Relaxed structures from a DFT study of a Si vacancy near the interface of Al2O3 on Si(001)

They can include metastable forms and reference structures, such as a clean host or a free molecule. Learned potentials proposed many of the starting structures, and made any amorphous part.

A periodic cell (Al54H4O93Si103, charge -1, net moment 1 μB), relaxed in r2SCAN:
254
Lattice="10.8885 0 0 0 10.8885 0 0.0498 0.3116 31.9149" pbc="T T T"
O 1.539 4.288 0.039
O 4.198 7.184 0.157
Si 0.324 5.337 0.532
Si 5.162 5.912 0.574
Si 10.768 0.527 0.663
Si 2.641 3.242 0.747
Si 3.247 8.393 0.714
Si 7.76 8.897 0.824
Si 6.51 0.026 1.659
Si 1.514 7.062 1.791
Si 6.864 6.987 1.876
Si 9.647 9.722 1.893
Si 1.52 1.562 1.981
Si 9.759 4.292 2.038
Si 4.171 4.37 2.071
Si 4.444 9.814 2.169
Si 5.633 2.783 3.051
Si 8.256 5.62 3.229
Si 0.133 8.336 3.194
Si 8.221 0.061 3.3
Si 2.731 5.698 3.32
Si 2.896 0.232 3.35
Si 0.094 2.857 3.366
Si 5.568 8.227 3.451
Si 6.82 4.226 4.524
Si 9.506 1.551 4.635
Si 4.243 1.661 4.624
Si 9.616 7.004 4.591
Si 1.449 9.72 4.596
Si 1.433 4.276 4.685
Si 4.099 6.966 4.734
Si 6.923 9.629 4.757
Si 0.034 0.17 5.943
Si 5.521 0.203 5.99
Si 2.818 2.913 6.015
Si 8.18 2.944 5.975
Si 0.053 5.639 5.995
Si 5.524 5.583 5.975
Si 2.767 8.379 6.026
Si 8.299 8.303 6.066
Si 1.403 1.539 7.321
Si 9.571 4.272 7.344
Si 6.881 1.547 7.368
Si 4.169 4.264 7.367
Si 6.866 6.949 7.36
Si 1.421 6.994 7.37
Si 4.147 9.729 7.359
Si 9.633 9.712 7.375
Si 2.756 0.176 8.702
Si 8.257 0.181 8.717
Si 0.042 2.891 8.696
Si 5.506 2.904 8.72
Si 2.804 5.624 8.709
Si 8.224 5.611 8.729
Si 5.509 8.343 8.704
Si 0.079 8.355 8.735
Si 4.127 1.537 10.041
Si 1.417 4.257 10.04
Si 9.592 1.538 10.109
Si 6.871 4.248 10.088
Si 4.16 6.975 10.085
Si 9.58 7.008 10.063
Si 1.42 9.705 10.108
Si 6.885 9.699 10.059
Si 5.528 0.203 11.374
Si 2.756 2.873 11.396
Si 0.058 5.638 11.38
Si 2.782 8.322 11.438
Si 0.048 0.163 11.487
Si 8.195 2.88 11.463
Si 5.554 5.634 11.453
Si 8.225 8.344 11.453
Si 4.176 4.199 12.701
Si 9.556 4.316 12.725
Si 4.199 9.712 12.691
Si 1.419 1.54 12.822
Si 6.84 1.504 12.848
Si 1.395 6.956 12.791
Si 6.918 6.985 12.867
Si 9.537 9.702 12.863
Si 2.835 5.539 14.014
Si 10.855 2.96 14.068
Si 5.54 8.439 14.115
Si 2.865 11.009 14.077
Si 5.458 2.881 14.177
Si 8.283 5.59 14.242
Si 10.888 8.294 14.179
Si 8.159 0.164 14.285
Si 4.156 6.991 15.27
Si 1.456 4.209 15.37
Si 1.445 9.689 15.384
Si 9.505 1.677 15.53
Si 6.834 4.212 15.549
Si 4.109 1.491 15.572
Si 9.606 6.959 15.696
Si 6.778 9.695 15.728
Si 0.468 0.624 16.42
Si 2.165 2.302 16.577
Si 2.676 8.149 16.629
Si 5.692 5.921 16.653
Si 0.523 5.816 16.759
Si 7.958 2.74 17.049
Si 7.981 8.112 17.039
Si 5.596 0.439 17.096
O 1.579 7.024 17.182
O 6.856 6.919 17.304
O 6.968 1.393 17.518
H 4.892 5.384 17.77
O 3.604 8.729 17.807
H 0.158 0.349 17.854
O 2.181 2.365 18.244
O 0.426 5.038 18.2
O 8.527 8.757 18.412
O 8.293 3.357 18.482
O 5.194 0.375 18.734
Al 1.61 0.848 19.278
Al 1.056 3.624 19.251
O 1.502 10.023 19.275
Al 7.023 0.889 19.407
Al 3.74 8.265 19.461
O 8.784 0.615 19.61
O 2.498 4.674 19.584
O 5.443 7.621 19.602
O 0.349 2.045 19.714
Al 1.161 6.052 19.732
O 5.43 4.703 19.817
O 7.927 5.623 19.855
Al 8.652 9.645 19.944
Al 6.266 6.162 20.032
O 2.255 7.469 19.998
Al 7.627 3.783 20.145
O 10.692 7.214 20.081
O 6.58 2.298 20.31
O 6.907 10.169 20.316
Al 0.865 8.777 20.351
Al 4.443 11.086 20.416
O 2.898 1.038 20.495
Al 9.826 1.599 20.647
Al 3.91 4.43 20.554
O 0.27 4.689 20.563
Al 9.12 6.65 20.696
O 4.289 9.393 20.712
O 10.184 9.638 20.808
Al 6.036 8.714 20.978
O 8.081 8.12 21.09
O 9.067 3.139 21.157
O 4.144 3.032 21.591
O 6.116 6.618 21.789
O 5.229 0.723 21.925
Al 2.834 1.906 22.039
O 3.413 5.495 21.986
O 10.572 0.931 22.091
Al 5.851 2.492 22.056
O 6.929 4.055 22.051
Al 10.412 4.465 22.122
O 1.391 9.182 22.105
O 9.069 5.707 22.225
O 1.532 3.117 22.33
Al 10.665 10.012 22.526
Al 4.657 6.456 22.749
O 6.235 9.132 22.747
O 7.365 1.667 22.896
Al 2.166 4.649 22.947
Al 8.207 8.443 22.901
Al 6.681 10.927 22.93
Al 8.327 3.112 22.976
O 0.715 5.61 23.032
Al 7.221 5.572 23.103
O 9.994 8.275 23.166
O 2.17 0.914 23.306
O 3.982 7.947 23.267
O 8.382 10.214 23.257
O 10.078 3.214 23.421
Al 2.418 8.74 23.422
Al 0.462 1.885 23.454
O 5.243 2.699 23.931
O 5.481 5.544 23.978
Al 10.893 6.971 23.952
O 7.661 7.146 23.981
O 7.939 4.334 24.308
Al 4.967 9.166 24.284
O 10.862 10.687 24.257
O 2.967 4.098 24.39
O 5.718 10.814 24.503
O 1.456 7.81 24.588
Al 4.722 4.179 24.681
O 3.181 9.765 24.694
Al 9.198 10.511 24.828
Al 2.026 0.398 25.053
Al 4.978 1.39 25.051
O 0.981 2.062 25.244
O 10.224 6.142 25.351
Al 8.86 5.03 25.599
O 5.7 8.244 25.637
O 3.362 1.546 25.689
Al 7.403 7.666 25.673
O 8.51 9.117 25.733
Al 2.261 3.146 25.833
O 8.684 0.872 25.927
Al 1.943 8.39 26.232
O 5.823 2.006 26.488
O 4.448 4.325 26.452
O 1.815 4.912 26.475
O 7.719 6.066 26.467
O 1.396 10.163 26.461
O 9.886 4.192 26.792
O 3.43 7.388 26.752
Al 7.392 1.394 26.923
Al 0.258 5.682 26.91
Al 3.335 5.654 27.06
O 0.745 7.462 27.206
Al 5.133 8.03 27.378
Al 8.227 9.627 27.435
Al 4.681 2.853 27.616
O 2.658 2.905 27.722
O 7.239 8.208 27.705
Al 0.404 10.787 27.81
Al 9.684 2.895 27.938
O 7.053 10.877 27.926
O 7.949 2.634 28.003
O 9.912 9.652 28.029
Al 7.581 6.507 28.215
O 4.646 9.414 28.235
O 10.624 1.46 28.34
O 5.622 6.502 28.274
O 9.389 6.831 28.622
Al 10.64 8.046 28.565
O 4.372 1.342 28.665
O 0.489 5.167 28.683
O 3.288 5.25 28.847
Al 5.446 10.776 28.822
Al 2.64 1.532 28.917
O 5.569 3.754 28.88
O 1.828 10.888 28.926
Al 1.882 4.166 28.959
Al 7.26 3.496 29.416
O 7.891 5.131 29.36
Al 4.982 5.35 29.434
O 9.801 3.452 29.631
Al 9.776 5.317 29.662
O 1.622 2.661 29.921
O 0.67 8.53 29.886
Al 10.803 2.077 30.285
Al 1.487 9.906 30.404
O 5.955 10.981 30.479
O 7.143 2.483 30.825
O 0.468 0.333 31.055
O 5.479 5.503 31.061
O 10.336 5.957 31.172
H 7.964 9.017 31.26
O 2.824 9.655 31.422
Si 6.579 1.158 31.458
H 3.496 2.929 31.559
O 10.016 2.088 31.896

A periodic cell (Al54H4O93Si103), relaxed in r2SCAN:
254
Lattice="10.8885 0 0 0 10.8885 0 0.0498 0.3116 31.9149" pbc="T T T"
Si 6.006 10.417 0.37
Si 0.314 5.256 0.506
Si 5.104 6.086 0.473
Si 2.673 3.292 0.638
Si 7.842 8.866 0.565
Si 3.008 8.354 0.677
Si 10.586 0.889 0.928
O 9.711 2.332 0.878
Si 6.689 1.707 1.028
Si 6.925 7.011 1.718
Si 9.913 3.811 1.809
Si 1.379 7.015 1.775
Si 4.122 4.522 1.94
Si 9.515 9.89 1.857
Si 1.625 1.64 1.982
Si 4.391 9.685 1.97
Si 5.573 2.938 2.891
Si 8.323 5.432 2.921
Si 8.117 0.442 3.062
Si 0.043 8.42 3.096
Si 2.957 0.17 3.202
Si 2.733 5.782 3.297
Si 5.672 8.291 3.306
Si 0.282 2.876 3.482
Si 6.924 4.222 4.395
Si 9.612 6.932 4.394
Si 4.288 1.607 4.471
Si 1.476 9.713 4.494
Si 6.971 9.805 4.534
Si 9.601 1.528 4.581
Si 4.201 7.03 4.623
Si 1.535 4.367 4.718
Si 5.58 5.583 5.848
Si 8.305 8.341 5.832
Si 0.108 0.157 5.886
Si 5.575 0.226 5.902
Si 2.921 2.922 5.924
Si 8.263 2.939 5.888
Si 0.072 5.699 5.935
Si 2.824 8.396 5.929
Si 1.478 1.548 7.237
Si 6.915 6.993 7.215
Si 6.933 1.567 7.285
Si 4.252 4.27 7.287
Si 9.608 4.303 7.271
Si 1.471 7.028 7.297
Si 9.67 9.67 7.251
Si 4.182 9.761 7.273
Si 2.809 0.196 8.646
Si 8.306 0.166 8.61
Si 0.099 2.91 8.607
Si 2.852 5.628 8.619
Si 8.261 5.659 8.636
Si 5.547 8.353 8.601
Si 5.572 2.918 8.661
Si 0.119 8.37 8.667
Si 9.639 1.537 10.014
Si 4.182 1.554 9.986
Si 1.468 4.267 9.971
Si 6.922 4.283 10.02
Si 4.201 6.987 10.004
Si 9.627 7.02 10.002
Si 1.457 9.726 10.045
Si 6.929 9.702 9.975
Si 5.576 0.204 11.314
Si 2.801 2.885 11.344
Si 0.101 5.641 11.321
Si 0.085 0.179 11.43
Si 8.245 2.891 11.384
Si 5.588 5.649 11.396
Si 2.82 8.33 11.372
Si 8.264 8.354 11.393
Si 4.239 9.717 12.64
Si 4.211 4.216 12.662
Si 9.602 4.316 12.674
Si 1.434 6.962 12.739
Si 6.882 1.517 12.788
Si 1.456 1.553 12.775
Si 6.954 6.995 12.818
Si 9.572 9.715 12.812
Si 10.89 2.964 14.038
Si 2.863 5.547 13.988
Si 2.903 11.018 14.032
Si 5.496 2.887 14.136
Si 0.034 8.297 14.131
Si 5.572 8.44 14.078
Si 8.191 0.176 14.242
Si 8.32 5.593 14.196
Si 4.192 6.993 15.252
Si 1.485 9.688 15.338
Si 1.482 4.213 15.355
Si 4.136 1.502 15.544
Si 9.536 1.678 15.507
Si 6.876 4.213 15.518
Si 9.638 6.966 15.663
Si 6.808 9.705 15.694
Si 0.503 0.617 16.384
Si 2.186 2.302 16.564
Si 5.732 5.919 16.633
Si 2.701 8.147 16.61
Si 0.543 5.814 16.755
Si 7.981 2.734 17.044
Si 8.009 8.122 17.018
Si 5.614 0.441 17.078
O 1.601 7.024 17.15
O 6.885 6.931 17.275
O 6.986 1.389 17.509
H 0.202 0.326 17.82
H 4.956 5.367 17.762
O 3.591 8.728 17.816
O 2.166 2.357 18.234
O 0.435 5.051 18.209
O 8.533 8.756 18.407
O 8.301 3.339 18.488
O 5.205 0.373 18.721
Al 1.596 0.837 19.282
Al 1.042 3.616 19.255
O 1.46 10.015 19.322
Al 7.023 0.876 19.406
Al 3.718 8.248 19.468
O 8.782 0.594 19.619
O 2.476 4.654 19.625
O 5.421 7.589 19.622
O 0.341 2.037 19.723
O 5.379 4.676 19.847
Al 1.142 6.035 19.773
O 7.897 5.592 19.883
O 2.233 7.459 20.022
Al 8.639 9.623 19.952
Al 6.231 6.124 20.066
O 10.67 7.191 20.125
Al 7.634 3.752 20.157
O 6.574 2.277 20.325
O 6.898 10.154 20.326
Al 0.836 8.763 20.396
Al 4.437 11.086 20.41
O 2.889 1.038 20.501
Al 3.875 4.402 20.607
O 0.249 4.663 20.59
Al 9.825 1.573 20.66
Al 9.096 6.616 20.727
O 4.277 9.391 20.7
O 10.144 9.604 20.856
Al 6.016 8.702 20.976
O 8.048 8.087 21.112
O 9.059 3.107 21.187
O 4.116 3.007 21.655
O 6.085 6.574 21.819
O 5.213 0.708 21.935
O 3.378 5.463 22.047
O 10.571 0.901 22.099
Al 2.795 1.87 22.068
Al 5.835 2.475 22.078
O 6.912 4.025 22.074
Al 10.408 4.422 22.16
O 1.342 9.156 22.168
O 9.056 5.669 22.256
O 1.515 3.093 22.413
Al 10.608 9.995 22.573
Al 4.628 6.439 22.783
O 6.191 9.105 22.755
O 7.343 1.641 22.934
Al 8.168 8.412 22.926
Al 6.645 10.902 22.934
Al 8.307 3.088 22.995
Al 2.146 4.623 23.024
Al 7.192 5.542 23.119
O 0.688 5.582 23.102
O 9.955 8.256 23.226
O 2.134 0.861 23.337
O 3.937 7.927 23.295
O 8.327 10.187 23.295
Al 0.417 1.805 23.522
O 10.052 3.16 23.469
Al 2.375 8.71 23.479
O 5.258 2.705 23.995
O 5.457 5.539 24.02
Al 10.854 6.949 24.009
O 7.63 7.106 23.999
O 7.919 4.313 24.33
Al 4.937 9.15 24.295
O 10.734 10.746 24.309
O 2.946 4.138 24.509
O 5.707 10.792 24.524
Al 4.728 4.175 24.745
O 1.399 7.811 24.672
O 3.16 9.736 24.74
Al 9.095 10.469 24.891
Al 2.1 0.388 25.095
Al 5.054 1.39 25.114
O 1.005 2.014 25.307
O 10.219 6.101 25.434
Al 8.812 5.014 25.633
O 5.663 8.227 25.648
O 3.413 1.519 25.684
Al 7.354 7.624 25.689
O 8.482 9.023 25.735
Al 2.295 3.077 25.876
O 8.517 0.616 26.23
Al 1.918 8.393 26.308
O 4.489 4.311 26.527
O 7.669 6.04 26.495
O 1.42 10.197 26.534
O 5.851 1.995 26.595
O 1.775 4.834 26.708
O 3.4 7.366 26.75
O 9.718 4.178 26.907
Al 0.187 5.719 27.02
Al 3.371 5.65 27.074
Al 7.299 1.318 27.255
O 0.72 7.497 27.346
Al 5.123 8.027 27.394
Al 8.148 9.675 27.397
O 2.751 2.822 27.712
Al 4.717 2.827 27.729
O 7.187 8.199 27.71
Al 0.317 10.856 27.769
O 9.855 9.702 27.986
Al 9.471 2.973 28.112
Al 7.534 6.48 28.242
O 6.949 10.78 28.19
O 10.56 1.575 28.272
O 5.593 6.461 28.261
O 4.535 9.357 28.271
O 7.817 2.506 28.427
Al 10.52 8.125 28.637
O 9.332 6.831 28.658
O 4.393 1.268 28.771
Al 1.865 4.195 28.751
O 0.387 5.137 28.754
O 3.266 5.268 28.85
Al 2.684 1.506 28.962
O 5.509 3.702 29.087
Al 5.347 10.628 29.051
O 1.585 11.025 29.104
O 7.874 5.07 29.427
Al 4.933 5.354 29.446
Al 9.716 5.336 29.735
O 9.791 3.416 29.842
O 1.688 2.741 29.851
Al 7.135 3.485 29.873
Al 0.06 2.112 30.011
O 0.284 8.746 30.073
Al 1.082 10.125 30.599
O 5.566 10.645 30.753
O 5.512 5.612 31.025
H 8.304 8.812 31.088
O 0.064 0.784 31.186
O 10.263 5.991 31.231
O 7.089 2.836 31.533
H 3.543 2.944 31.494
O 2.401 9.782 31.611
O 1.624 4.632 31.833
O 4.086 7.566 31.9

A periodic cell (Al54H4O93Si103, charge +1, net moment 1 μB), relaxed in r2SCAN:
254
Lattice="10.8885 0 0 0 10.8885 0 0.0498 0.3116 31.9149" pbc="T T T"
O 10.036 1.893 0.008
O 1.559 4.302 0.063
O 4.199 7.211 0.128
Si 0.358 5.357 0.497
Si 5.172 5.946 0.517
Si 10.77 0.584 0.644
Si 2.646 3.221 0.712
Si 3.237 8.41 0.681
Si 7.819 8.881 0.797
Si 6.528 10.795 1.567
Si 6.862 7.004 1.846
Si 1.515 7.083 1.782
Si 9.654 9.788 1.905
Si 1.547 1.556 1.971
Si 4.151 4.412 2.003
Si 4.441 9.794 2.148
Si 9.934 4.421 2.205
Si 8.24 5.649 3.225
Si 0.139 8.373 3.186
Si 8.182 0.087 3.298
Si 2.901 0.211 3.333
Si 5.478 3.003 3.309
Si 2.725 5.713 3.319
Si 0.115 2.791 3.396
Si 5.57 8.225 3.443
Si 6.897 4.293 4.632
Si 9.656 7.025 4.596
Si 1.459 9.722 4.608
Si 9.485 1.538 4.662
Si 4.204 1.589 4.686
Si 1.438 4.299 4.692
Si 4.107 6.968 4.732
Si 6.918 9.625 4.753
Si 0.034 0.16 5.954
Si 5.539 0.179 6.029
Si 2.796 2.91 6.037
Si 8.212 2.938 6.034
Si 0.058 5.645 6.015
Si 5.508 5.613 6.025
Si 2.774 8.377 6.034
Si 8.291 8.298 6.064
Si 1.39 1.529 7.343
Si 6.882 1.542 7.396
Si 4.163 4.258 7.384
Si 9.59 4.281 7.381
Si 1.433 6.996 7.386
Si 6.876 6.961 7.392
Si 4.147 9.719 7.381
Si 9.638 9.696 7.38
Si 2.754 0.17 8.717
Si 8.262 0.168 8.729
Si 0.05 2.891 8.725
Si 5.501 2.898 8.738
Si 2.802 5.621 8.728
Si 0.081 8.349 8.747
Si 5.509 8.344 8.73
Si 8.229 5.612 8.753
Si 4.123 1.531 10.056
Si 9.594 1.528 10.122
Si 6.87 4.247 10.101
Si 1.423 4.255 10.063
Si 4.162 6.969 10.102
Si 9.585 7.008 10.082
Si 1.42 9.7 10.121
Si 6.889 9.698 10.078
Si 5.526 0.201 11.387
Si 2.759 2.867 11.412
Si 0.059 5.636 11.396
Si 2.78 8.315 11.449
Si 0.049 0.156 11.501
Si 8.191 2.87 11.47
Si 5.555 5.629 11.468
Si 8.228 8.341 11.468
Si 4.178 4.193 12.713
Si 9.553 4.31 12.729
Si 4.197 9.706 12.699
Si 1.419 1.534 12.832
Si 1.395 6.952 12.805
Si 6.837 1.5 12.86
Si 6.919 6.982 12.878
Si 9.538 9.699 12.875
Si 2.834 5.532 14.022
Si 10.853 2.954 14.071
Si 5.54 8.435 14.121
Si 2.862 11.003 14.086
Si 5.455 2.876 14.188
Si 8.281 5.583 14.249
Si 10.887 8.288 14.188
Si 8.157 0.158 14.292
Si 4.154 6.988 15.271
Si 1.454 4.201 15.372
Si 1.44 9.686 15.392
Si 9.502 1.673 15.529
Si 4.105 1.485 15.578
Si 6.829 4.209 15.553
Si 9.604 6.952 15.701
Si 6.776 9.691 15.732
Si 0.456 0.616 16.427
Si 2.158 2.292 16.581
Si 2.674 8.145 16.633
Si 5.686 5.918 16.657
Si 0.522 5.808 16.763
Si 7.956 2.736 17.049
Si 7.98 8.107 17.042
Si 5.597 0.435 17.1
O 1.577 7.018 17.172
O 6.855 6.914 17.295
O 6.971 1.388 17.508
H 4.881 5.378 17.768
O 3.612 8.724 17.799
H 0.134 0.338 17.855
O 2.178 2.357 18.241
O 0.425 5.027 18.196
O 8.531 8.76 18.404
O 8.295 3.358 18.474
O 5.197 0.37 18.729
Al 1.618 0.842 19.287
Al 1.058 3.619 19.258
O 1.506 10.018 19.257
Al 7.031 0.888 19.408
Al 3.75 8.261 19.457
O 8.792 0.616 19.602
O 2.502 4.67 19.575
O 5.455 7.622 19.588
O 0.359 2.037 19.727
Al 1.169 6.05 19.731
O 5.437 4.703 19.802
O 7.932 5.625 19.843
Al 8.66 9.648 19.94
Al 6.272 6.162 20.024
O 2.262 7.467 19.985
Al 7.628 3.785 20.14
O 10.697 7.214 20.07
O 6.585 2.296 20.305
Al 0.872 8.775 20.339
O 6.913 10.172 20.311
Al 4.454 11.079 20.418
O 2.91 1.031 20.491
Al 3.917 4.429 20.542
O 0.276 4.688 20.56
Al 9.828 1.595 20.652
Al 9.122 6.656 20.682
O 4.298 9.386 20.71
O 10.195 9.646 20.802
Al 6.046 8.711 20.971
O 8.086 8.126 21.078
O 9.068 3.14 21.151
O 4.153 3.033 21.579
O 6.121 6.62 21.779
O 5.234 0.722 21.926
Al 2.852 1.904 22.031
Al 5.855 2.491 22.049
O 6.93 4.056 22.044
O 3.419 5.494 21.978
O 10.558 0.933 22.113
Al 10.404 4.482 22.112
O 1.399 9.173 22.094
O 9.064 5.717 22.215
O 1.552 3.121 22.327
Al 10.681 10.006 22.522
Al 4.662 6.457 22.738
O 6.246 9.131 22.742
O 7.365 1.671 22.904
Al 2.167 4.66 22.938
Al 8.208 8.446 22.89
Al 6.689 10.927 22.932
Al 8.331 3.115 22.966
O 0.715 5.617 23.02
Al 7.223 5.573 23.089
O 9.994 8.275 23.154
O 2.164 0.915 23.288
O 3.988 7.946 23.261
O 8.388 10.213 23.271
Al 0.477 1.925 23.423
O 10.083 3.236 23.409
Al 2.419 8.725 23.414
O 5.224 2.699 23.921
Al 10.893 6.975 23.939
O 5.483 5.547 23.972
O 7.667 7.144 23.97
O 7.939 4.337 24.302
Al 4.967 9.163 24.273
O 10.9 10.633 24.27
O 2.951 4.131 24.408
O 5.715 10.808 24.499
O 1.457 7.797 24.587
Al 4.72 4.183 24.669
O 3.166 9.751 24.695
Al 9.229 10.48 24.83
Al 1.984 0.374 25.019
Al 4.952 1.38 25.025
O 0.955 2.061 25.226
O 10.236 6.148 25.35
Al 8.863 5.043 25.582
O 5.708 8.248 25.632
O 3.337 1.531 25.658
Al 7.406 7.666 25.651
O 8.529 9.093 25.743
Al 2.257 3.115 25.805
O 8.715 0.827 25.959
Al 1.948 8.398 26.219
O 4.463 4.317 26.447
O 5.805 1.977 26.473
O 7.732 6.082 26.465
O 1.394 10.165 26.468
O 1.81 4.875 26.559
O 3.433 7.382 26.733
O 9.881 4.208 26.79
Al 7.38 1.373 26.889
Al 0.25 5.7 26.91
Al 3.36 5.653 27.038
O 0.751 7.474 27.223
Al 5.133 8.029 27.362
Al 8.228 9.628 27.428
Al 4.682 2.836 27.597
O 2.669 2.864 27.688
O 7.225 8.224 27.727
Al 0.386 10.804 27.782
Al 9.665 2.889 27.897
O 7.041 10.874 27.92
O 7.934 2.623 27.964
O 9.913 9.662 28.052
Al 7.573 6.523 28.205
O 4.616 9.394 28.238
O 10.628 1.481 28.334
O 5.618 6.493 28.254
Al 10.638 8.055 28.578
O 4.365 1.329 28.673
O 0.46 5.182 28.703
O 9.374 6.851 28.655
Al 1.872 4.167 28.816
O 3.294 5.235 28.826
Al 5.431 10.761 28.782
Al 2.631 1.524 28.9
O 5.572 3.727 28.877
O 1.794 10.888 28.936
Al 7.277 3.489 29.379
O 7.869 5.139 29.354
Al 4.985 5.328 29.394
O 9.745 3.448 29.608
Al 9.75 5.316 29.641
O 1.619 2.697 29.884
O 0.622 8.507 29.956
Al 10.803 2.122 30.246
Al 1.433 9.914 30.394
O 5.941 10.946 30.458
O 7.152 2.476 30.813
O 0.413 0.36 31.047
O 5.468 5.503 31.037
O 10.267 5.883 31.218
H 7.991 9.029 31.235
Si 6.57 1.143 31.396
O 2.764 9.697 31.444
H 3.494 2.905 31.533
